{"formula": "As2 S1 Sc3", "sg": "Immm, orthorhombic", "case": "(010) face, film thickness 5.3 Å", "xc": "r²SCAN", "mean distance to the nearest neighbour [Å]": 2.657, "distance between the film's outermost nuclei [Å]": 3.103, "shortest distance between two atoms [Å]": 2.597}